Calculated properties

[DFT (PBE)] ordered PdGe0.25Si0.75 (space group #146) (remark: doubtful: it includes the strain energy of another functional's geometry): formation energy = -0.29 eV/atom
[DFT (PBEsol)] O6PbTiY2 (space group #155): formation energy = -2.72 eV/atom